| compound | symmetry | case | functional | remark | result |
|---|---|---|---|---|---|
| reaction SiFCH3* → CH3* + SiF* on Ru/Si-terminated CsCl-type RuSi(110) | - | - | RPBE//rev-vdW-DF2 | - | intrinsic activation energy of the surface step, from the adsorbed reactant 1.22 eV |
| hcp Ru (10-13)[1-210] symmetrical tilt grain boundary containing Co | - | taking the place of ruthenium atoms, 2.25 solute atoms per square nanometre | PBEsol + Landauer transport | the same calculation in r2SCAN missed its lab check on pure metals' clean boundaries; the functionals differ widely on the added resistance; what a magnetic solute adds depends strongly on the functional; the functionals differ on the solute's moment; may not be converged; its magnetic state is unsure | solute-induced increase in specific grain boundary resistance 0.012 fΩ m²; RA product 0.333 fΩ m²; average reflection probability R 36.8 %; Landauer conductance divided by cross-sectional area 1.105 ×10¹⁵ S/m² |
| Cu | Fm-3m | solute Mn on the (100) surface, Mn adsorbed on the terrace of unreconstructed stepped (9 -1 1), with 11.4 Å terraces and step edges parallel to [011], one adatom every 7.6 Å along the step direction | DFT (PBEsol) | converged only to about 0.04 eV | WF shift vs. the pristine surface -0.43 eV |
| 180° wall between polar domains on the (11-20) plane of wurtzite ZnO | - | armchair inversion domain boundary, +1% biaxial strain perpendicular to the c axis | DFT (PBEsol) | not checked against measurements | domain wall formation energy per unit area 172.9 mJ/m²; energy barrier for domain-wall motion by one step, per unit area 114.1 mJ/m²; change in polarization across the domain wall 162.2 μC/cm² |
| cubic InAs | F-43m | Au interstitial | r2SCAN+rVV10 with HSE06 band edges | a lower state may be missing; this method missed its lab check | most positive thermodynamically stable charge state 1 e; minimum stable charge state 0.00 e |
| HfZrO4 | Cmmm | Si on Hf's site | r2SCAN with HSE06 band edges + a polaron self-interaction correction | - | ZPL of the conduction-band-to-defect transition (initial charge state +1) 4.40 eV; structural relaxation energy after a defect of charge +1 captures an electron 1.24 eV; ⟨ħω⟩ (e⁻ capture, initial q = +1) 56 meV; lower-bound estimate of the Huang–Rhys parameter S for electron trapping in charge state +1 22.0; classical electron capture barrier ΔEb (initial charge +1) 2.01 eV; spectral width of the emission at T = 300 K (e⁻ capture, initial q = +1) 0.70 eV |
| MFM capacitor of tetragonal (P4mm) KNbO3 (001) with its TiC(001) top and bottom electrodes shorted | - | 17 cation planes thick, ending in NbO2, rock-salt TiC strained to fit the film, abrupt single-domain model | TASK on r2SCAN+rVV10 geometries | not checked against measurements; the electrode is strained by up to 8.1%; sensitive to the k-mesh; carriers spilled into the film in r2SCAN+rVV10, so barriers and fields reflect a pinned band edge, not the interface | out-of-plane electric field E_film (negative if opposed to the polarization P) -1.2 MV/cm |
| polar orthorhombic HfO2(001) thin film (space group Pca2_1) with nickel-terminated NiSi2(001) top and bottom electrodes shorted together | - | 8 cation planes thick, fluorite-type NiSi2 strained to fit the film, abrupt single-domain model, polarization counted from cubic fluorite, planes counted from the interface that the polarization points away from | r2SCAN+rVV10 | not checked against measurements; the electrode is strained by up to 6.7% | mean cation Bader charge q_Bader in cation plane 1 2.60 e; mean cation Bader charge q_Bader in cation plane 2 2.66 e; mean cation Bader charge q_Bader in cation plane 3 2.65 e; mean cation Bader charge q_Bader in cation plane 4 2.66 e; mean cation Bader charge q_Bader in cation plane 5 2.66 e; mean cation Bader charge q_Bader in cation plane 6 2.66 e |
| interstitial H near the interface of amorphous SiO2 on amorphous InGaZnO4 (model 2) | - | 1.5 Å into the amorphous SiO2 from interface 1, bonded to 1 O at charge +1, bonded to 1 O at charge -1 | HSE06 hybrid DFT | one site in one model; the H stays a proton, with its electrons on the stack's own atoms | total spin moment in charge state -1 0.00 μB; shortest bond length of the H atom, to O, charge state -1 0.964 Å; IAO charge on the hydrogen atom (q = -1) 0.43 e |
| a-SiO2 slab with 4.1 surface OH per nm² | - | reaction OH* + CF3COOH → O2CCF3* + H2O, slab cell with a surface area of 1.45 nm² | ωB97M-V//r2SCAN+rVV10 | r2SCAN+rVV10 missed its lab check on barriers; one patch of a glass that a learned potential made; the slab has a lower form | Ea from the adsorbed state 1.18 eV; ETS relative to the separated reactants 0.20 eV |
| substitutional Ga on the N site (Ga_N) in freestanding monolayer h-BN | - | - | r2SCAN+rVV10 | a further charge may be stable | favoured charge state q for EF in the middle of the gap 0.00 e |
| the reaction C6H6* → cyclo[CCHCHCHCHCH]* + H* on Si-terminated C54-TiSi2(111) precovered with 18.4 Si per nm² | - | 1.36 nm² cell | harmonic transition-state theory on r2SCAN+rVV10//rev-vdW-DF2 | the same calculation in rev-vdW-DF2 missed its lab check on clean surfaces' barriers; the surface itself rearranges; the layer rearranges into a lower form than its reference; an adsorbed state may be short-lived; the layer is metastable; only an estimate, as no saddle converged | 200 °C forward rate constant, log10(k/s⁻¹) 8.3; 300 °C forward rate constant, log10(k/s⁻¹) 9.4; 400 °C forward rate constant, log10(k/s⁻¹) 10.1; log10 of the reverse rate constant in s⁻¹ at 300 °C, per site at unit coverages -3.0 |
| amorphous In-Ga-Zn-O (In:Ga:Zn = 2:3:1) | - | O atom (bonded to 1 In and 2 Ga at 1.82 to 2.25 Å), quenched, defect-free, sample ID 2 | r2SCAN with semicore states | such values missed their lab check; a learned potential made the glass | ¹⁷O quadrupole coupling C_Q (eQV_zz/h) 6.30 MHz |
| Si(OSiH3)2(SiH3)-SiH3 + OH⁻ reaction in water (Si-Si cleavage, cluster model of Si under native SiO_x) | - | with 3 extra explicit water molecules and 1 M etchant, via an associative route | r2SCAN-D4/SMD//B3LYP-D4 | this method missed its lab check; in ωB97M-V/SMD it lies below a neighboring minimum, so is no barrier from that side | ΔG at 25 °C from the separated reactants to the first transition state (Si–O bond formation with hydrogen transfer) 30.1 kJ/mol |
| anatase TiO2 | - | Cu substituting for Ti, charge 0, spin 3/2, about C2v symmetry, nucleus: O with 2 Ti at 1.88 to 1.96 Å and 1 Cu at 1.96 Å, 1.96 Å from the atom with the most spin, mean of 2 alike | r2SCAN on HSE06 geometries | a lower, rearranged state exists; in a test radical the isotropic part was over 25% off the all-electron value | ¹⁷O Fermi contact term -24.0 MHz; ¹⁷O dipolar hyperfine coupling T (A∥ = a_iso + 2T) -7.47 MHz |
| unsupported 5-cation-layer ZrO2 (101) slab cleaved from the tetragonal P42/nmc phase | - | orientation given for a 3.6 × 3.6 × 5.2 Å bulk cell, each surface carrying 3 adsorbed H2O per 45 Å² | r2SCAN+rVV10 | not checked against measurements; sensitive to the arrangement of H; the k-mesh can miss a band edge | ionization energy averaged over both surfaces 6.51 eV; electron affinity referenced to the mean vacuum level of the two surfaces 1.76 eV; theoretical band gap (counting any surface states) 4.75 eV |
| ScGe2 | Cmcm | - | HSE06 hybrid DFT | not checked against measurements | Sharvin conductance per unit area through the (001) plane 0.709 ×10¹⁵ S/m²; Sharvin conductance per unit area through the (100) plane 0.595 ×10¹⁵ S/m²; Sharvin conductance per unit area through the (010) plane 0.437 ×10¹⁵ S/m²; Sharvin conductance per unit area through the (110) plane 0.589 ×10¹⁵ S/m²; Sharvin conductance per unit area through the (101) plane 0.633 ×10¹⁵ S/m²; Sharvin conductance per unit area through the (011) plane 0.704 ×10¹⁵ S/m² |
| H-covered Mo(110) at a coverage of 4.8 H atoms/nm², starting from the clean surface | - | removal of one surface atom as Mo(g), A = 0.84 nm² per surface cell | RPBE//r2SCAN+rVV10 | not checked against measurements; an upper bound | energy of removal at the most favourable site found, using surface ligands where any are needed 6.91 eV |
| amorphous In-Ga-Zn-O (In:Ga:Zn = 1:3:6) | - | Zn atom (neighbours O at 1.92, 1.95 and 2.00 Å; nearest metal Zn at 2.93 Å; 1.85 Å from the defect) at an O vacancy (charge +1; the missing O was bonded to 1 Ga and 3 Zn; nearest metals Ga at 1.8 Å, Zn at 1.9 Å, Zn at 2.1 Å, Zn at 2.6 Å and Zn at 3.3 Å) | LAK on r2SCAN geometries | not checked against measurements; a learned potential made the glass; the isotropic part lacks core polarization; this form is never the stable one in HSE06 | zinc-67 isotropic hyperfine constant 126 MHz; smallest-magnitude principal value of the ⁶⁷Zn hyperfine tensor 117 MHz; intermediate-magnitude principal component of the zinc-67 hyperfine interaction 120 MHz; zinc-67 principal hyperfine parameter A of largest magnitude 143 MHz |
| TaN | P-6m2 | O trapped at a vacancy of Ta | r2SCAN meta-GGA | not checked against measurements | base-10 logarithm of the number of vacancies per host atom needed to bind half of the oxygen atoms at 100 °C -15.8; base-10 logarithm of the number of vacancies per host atom needed to bind half of the oxygen atoms at 400 °C -9.1; base-10 logarithm of the number of vacancies per host atom needed to bind half of the oxygen atoms at 800 °C -6.1 |
| Tc + Ta system (two neutral atoms in free space) | - | lowest-energy state found, with respect to the isolated atoms | scalar-relativistic MP2 | not checked against measurements; lacks spin-orbit coupling, which matters here; less sure, as one determinant describes the pair poorly; far from CCSD(T), as second order isn't enough | pair potential V(r) at r = 1.4 Å 17.03 eV; pair potential V(r) at r = 1.5 Å 5.041 eV |
| AlNi | Pm-3m | F trapped at a vacancy of Ni, nearest neighbors of F: 2 Al | r2SCAN meta-GGA | rough, from a coarse k-mesh | relaxation volume 2.9 Å^3 |
| gaseous GaF3(NHMe2) | - | name: (dimethylamine)trifluorogallium | binary-encounter-Bethe (BEB) theory on Hartree-Fock orbitals with an ωB97M-V threshold | not checked against measurements | total electron ionization (EI) cross-section maximum 12.1 Å²; peak position of the electron-impact ionization cross section 104 eV |
| the gas-phase dissociative ionization e⁻ + GeClI3 → GeClI2 + I⁺ + 2 e⁻ | - | - | CCSD(T)//ωB97X-D3(BJ) | not checked against measurements | thermochemical threshold at 0 K 12.59 eV |